DFT results

With r²SCAN, we obtain for Si at an interstitial site (Si$_{\mathrm{i}}$) in zincblende gallium arsenide (F$\bar{4}$3m, #216) (in the lowest form on its migration path) (remark: a rival form or path lies close; this method missed its lab check) a relaxation volume in charge state 0 of 27.2 Å³.
With HSE, we obtain for Hf on Al's site next to N on O's site in α-Al2O3 (R-3c) (in its lowest form at each charge) (remark: not checked against measurements) a V$_{rel}$ (q = -1, E$_{F}$ = VBM) of 14.5 Å³ and a relaxation volume in charge state -1 with the Fermi level at the conduction band minimum of 6.3 Å³.